Simulation summary

rev-vdW-DF2 gives CHCHCHCHCH* + O* → CHCHCHCHC* + OH* on Rh(111) a breaking C-H bond distance at the TS of 1.42 Å, a forming H-O bond distance at the TS of 1.29 Å, a magnitude of the TS imaginary frequency with the slab atoms held fixed of 1721 cm^-1, a net charge on the adsorbate at the saddle point (Bader partitioning) of -1.04 e and a ZPE correction to the forward barrier of -0.15 eV.
r²SCAN+rVV10 predicts that a freestanding 6-cation-layer (-201) slab cleaved from bulk C2/m β-Ga₂O₃ (indexed using lattice parameters 12.2, 3.0 and 5.8 Å, 2×1 simulation cell, 2 NH₃ per 45 Å² added to each of the two surfaces) (remark: the same calculation in HSE06 missed its lab check; sensitive to the arrangement of H; the k-mesh can miss a band edge) has a bulk-referenced ionization potential (average of the two surfaces) of 4.62 eV.
r²SCAN+rVV10 gives the etch step (*Ge)2SiCl2 + HCl(g) → (*Ge)SiCl3 + *GeH (HCl breaking the Si-Ge back bond; once the site has reacted with 1 HCl) on dimerized Si₀.₅Ge₀.₅(100)-(2×1) with all dimer atoms singly capped by chlorine (Si site with initial bond lengths Si-Cl 2.05, 2.07 Å and Si-Ge 2.40, 2.41 Å, breaking the 2.41 Å bond, 1.22 nm² cell) (remark: includes the strain of a crowded layer; one random arrangement of the alloy; other bonds change too) a Si–Cl distance of the newly created bond at the product geometry of 2.04 Å and a Ge–H distance of the newly created bond at the product geometry of 1.74 Å.
r²SCAN-D4//ωB97X-D3(BJ) predicts that the gas-phase dissociative electron attachment e⁻ + C6H5F → C6H4F (SMILES Fc1[c]cccc1) + H⁻ (parent molecule: fluorobenzene) (remark: not checked against measurements) has a thermochemical threshold Eth(0 K) of 4.00 eV.
CCSD(T)//ωB97X-D3(BJ) predicts that the gas-phase dissociative ionization e⁻ + MeCHO → CH3CO + H⁺ + 2 e⁻ (parent molecule: acetaldehyde) has a thermochemical threshold Eth(0 K) of 17.38 eV.
r²SCAN gives a vacancy of O in HfO2 [Pca21] (in its lowest form at each charge) (remark: not checked against measurements) a lowest principal value of the force dipole tensor at defect charge q = +2, Fermi level at the top of the valence band (positive when it dilates the crystal) of -5.9 eV, an intermediate principal value of the elastic dipole tensor (positive = expansive) for charge state +2, Fermi level at the VBM of 0.6 eV and a maximum eigenvalue of the elastic dipole tensor Pij for q = +2 and EF = E_VBM (positive = expansive) of 8.0 eV.
r²SCAN gives a missing silicon atom neighboring boron incorporated on the carbon sublattice in 4H-SiC [P6₃mc] (4H polytype, charge -3, on the Si site with 4 C at 1.88 to 1.89 Å and the C site with 4 Si at 1.88 to 1.90 Å, atom: Si with 3 C at 1.87 to 1.91 Å and 1 B at 1.95 Å, 1.9 Å from the defect) a net Bader charge on Si in the ground state of 2.55 e and a shift in the QTAIM atomic charge of Si from its value in the defect-free crystal of -0.18 e.
HSE06-D3//r²SCAN+rVV10 gives SF₆ on amorphous Si₃N₄ (4.3 NH₂ and 4.3 NH per nm²) (molecularly adsorbed at 0.86 per nm²) (remark: not checked against measurements; one small patch, and a learned potential made the glass; the surface is metastable, as it has a lower form) an Ead (negative values indicate attraction to the surface) of -0.29 eV.
HSE06 on r²SCAN geometries gives an O atom (bonded to 3 In and 1 Zn; 3.22 Å from the defect) at an O vacancy (charge +2; the missing O was bonded to 3 In and 1 Zn; nearest metals Zn at 2.5 Å, In at 2.6 Å, In at 2.7 Å, In at 2.7 Å and In at 3.0 Å) in amorphous oxide of In and Zn in the atomic ratio 5:1 (remark: such values missed their lab check; a learned potential made the glass; the sign means little, as η is near 1) a nuclear quadrupole coupling constant C_Q of ¹⁷O of -3.25 MHz.
transition-state theory with Eckart tunneling on CCSD(T)//ωB97X-D3(BJ) gives the addition OsO₄(g) + H₂(g) → OsH(O)₃(OH)(g) (remark: not checked against measurements; may be far slower at low pressure; its basis overbinds saddles with such heavy atoms, so the barrier is probably too low) a log10 of the high-pressure-limit rate constant (cm³ molecule⁻¹ s⁻¹) at 100 °C of -40.3, a log10 of the high-pressure-limit rate constant (cm³ molecule⁻¹ s⁻¹) at 200 °C of -35.0, a log10 of the high-pressure-limit rate constant (cm³ molecule⁻¹ s⁻¹) at 300 °C of -31.1 and a log10 of the high-pressure-limit rate constant (cm³ molecule⁻¹ s⁻¹) at 400 °C of -28.2.
B3LYP-D4/C-PCM with 12 explicit outer waters predicts that [MoO₃(C₂H₃NO₂)]2- (solvent: water) (trigonal bipyramidal, singlet, ligand bound by 1 O on N and 1 carbonyl O; ligand, in any protonation state: acetohydroxamate) has a mean bond length from Mo to the ligand's O on N of 2.017 Å, a mean bond length from Mo to the ligand's carbonyl O of 2.202 Å, a mean Mo–oxo bond distance of 1.751 Å, a number of H-bonds donated to outer-shell waters of 0.00 and a hydrogen-bond number NHB (donor: outer waters, acceptor: solute) of 8.
HSE06 on r²SCAN geometries predicts that an O atom (bonded to 1 In and 3 Ga; 3.05 Å from the defect) at an O vacancy (charge 0; the missing O was bonded to 1 In and 2 Ga; nearest metals Ga at 1.3 Å, Ga at 1.7 Å, In at 2.5 Å, Ga at 3.1 Å and Ga at 3.4 Å) in amorphous In-Ga-Zn oxide (In:Ga:Zn = 1:4:1) (remark: such values missed their lab check; a learned potential made the glass) has a nuclear quadrupole coupling constant C_Q of ¹⁷O of 1.81 MHz.
scalar-relativistic r²SCAN gives the Ti–Re pair (neutral atoms, isolated) (lowest-energy spin-unrestricted solution found) a ⟨S²⟩ at 0.3 Å of 3.77, a ⟨S²⟩ at 0.35 Å of 3.76, a ⟨S²⟩ at 0.4 Å of 0.75, a ⟨S²⟩ at 0.45 Å of 0.76, a ⟨S²⟩ at 0.5 Å of 0.75 and a ⟨S²⟩ at 0.6 Å of 0.75.
r²SCAN+rVV10 gives GeH₄ adsorbed on the clean TiN(100) surface (molecularly adsorbed at 0.86 per nm²) (remark: the program warned about an electronic state) a net atoms-in-molecules (Bader) charge on the adsorbate of -0.03 e and a ΔΦ of -0.15 eV.
r²SCAN+rVV10//rev-vdW-DF2 gives RuO(PhEt) adsorbed on Ru(10-15) (PhEt: ethylbenzene) (remark: the same calculation in rev-vdW-DF2 missed its lab check) an E_f (vs. Ru(s), CH₄(g), H₂O(g), H₂(g)) of 5.46 eV.
transition-state theory on r²SCAN+rVV10 gives the reaction [C4H9O3P]H* + HfCl4 → [C4H9O3P]HfCl3* + HCl at a full inhibitor layer of butylphosphonic acid (bound by BuPO3H2 + OH* → PC4H10O3* + H2O; 3.4 per nm²), less one molecule per cell, on amorphous SiO₂ surface bearing 4.1 OH groups per nm² (1.45 nm² periodic slab, gas held at 10 Pa) (remark: not checked against measurements; from a constrained structure, not a true saddle; one patch of a glass that a learned potential made; the constraint may raise the top; the products lie above the transition state; the slab has a lower form; with estimated vibrations) an Arrhenius activation energy at 250 °C, relative to the adsorbed state of 0.55 eV, a base-10 logarithm of the Arrhenius A factor for reaction from the adsorbed precursor state in s⁻¹ at 250 °C of 13.1, a lg(k/s⁻¹) for the reaction starting from the adsorbed state, 250 °C of 7.8 and a log10 of the reaction probability per surface collision at 250 °C of 0.0.
rev-vdW-DF2 gives adsorbed Co(CH₂CHCH₂)(CO) on Co/Si-terminated CoSi₂(110) (remark: this method missed its lab check) an E_f (vs. Co(s), CH₄(g), H₂O(g), H₂(g)) of 3.47 eV.
LAK on r²SCAN geometries predicts that an O atom (bonded to 1 In, 1 Ga and 2 Zn; to 1 Ga and 2 Zn without the defect; 3.51 Å from the defect) at an O vacancy holding two H (charge +2; as one H on metal and a hydroxyl; the missing O was bonded to 3 In; nearest metals In at 2.1 Å, In at 2.5 Å, Zn at 2.8 Å, In at 2.9 Å and Zn at 3.4 Å) in amorphous In-Ga-Zn oxide (In:Ga:Zn = 4:2:3) (remark: such values missed their lab check; a learned potential made the glass) has a nuclear quadrupole coupling constant C_Q of ¹⁷O of -2.85 MHz.
r²SCAN+rVV10 predicts that Sr_Al at the 180° (11-20) domain wall in wurtzite AlN (armchair-oriented inversion boundary, net defect charge -1 e, 107 Å² of interface per defect) (remark: not checked against measurements; uncorrected for its images' field, which can attract the wall) has an absolute difference in defect energy between the two domains of 0.000 eV.
ωB97M-V/SMD//B3LYP-D4 predicts that aqueous-phase HF attack cleaving the Ti–N linkage of the Ti(OH)₃-NH₂ cluster representing an oxidized titanium nitride surface (pathway with the entering group first bound to the metal, at 1 M etchant with 3 more explicit waters) (remark: this method missed its lab check; includes the metal's uptake of water; the metal may hold too few waters) has an electronic energy of the entrance-channel complex relative to the separated-reactant asymptote of -72.0 kJ/mol, an electronic energy of the first transition state (Ti-F bond formation) relative to the separated reactants of -54.5 kJ/mol, a ΔEel of the intermediate vs. separated reactants (scissile bond intact, new non-aqua ligand on the metal) of -110.5 kJ/mol, a relative electronic energy of TS2 (Ti-N scission, separated reactants as zero) of -64.2 kJ/mol and an electronic energy of the post-reaction complex with respect to the separated reactants of -107.0 kJ/mol.
rev-vdW-DF2 predicts that the dissociation of Mo(N(CH₃)₂)4* into Mo(CH₃NCH₂)(N(CH₃)₂)3* and H* on Mo(110) with 11.4 preadsorbed O atoms per nm² (in-plane cell area 1.75 nm²) (remark: the layer has a lower arrangement that the search missed) has a breaking C-H bond distance at the TS of 1.56 Å, a magnitude of the TS imaginary frequency with the slab atoms held fixed of 887 cm^-1, a net charge on the adsorbate at the saddle point (Bader partitioning) of 0.90 e and a ZPE correction to the forward barrier of -0.14 eV.
harmonic transition-state theory on RPBE//rev-vdW-DF2 gives WOCl₄_ads + BH₂_ads → WOCl₃_ads + BH₂Cl_ads over W(110) (remark: only an estimate, as no saddle converged; further bonds break past the saddle) a lg(kf/s⁻¹) at 200 °C, site-normalised, unit coverages of 10.9, a lg(kf/s⁻¹) at 300 °C, site-normalised, unit coverages of 11.2, a lg(kf/s⁻¹) at 400 °C, site-normalised, unit coverages of 11.4 and a log10 of the reverse reaction rate per site in s⁻¹ at unit coverages and 300 °C of 6.3.
RPBE-D3//r²SCAN+rVV10 gives adsorbed SiH₄ on clean anatase-TiO₂(101) (molecularly adsorbed at 0.86 per nm²) (remark: not checked against measurements) an Ead (negative values indicate attraction to the surface) of -0.30 eV.
r²SCAN+rVV10 on rescaled r²SCAN geometries predicts that helium trapped by the scandium vacancy in ScAl₃ [Pm-3m] (remark: not checked against measurements) has a log₁₀(N_vac/N_host) for a trapped He fraction of 0.5 at T = 100 °C of -32.0, a log₁₀(N_vac/N_host) for a trapped He fraction of 0.5 at T = 400 °C of -18.2 and a log₁₀(N_vac/N_host) for a trapped He fraction of 0.5 at T = 800 °C of -11.8.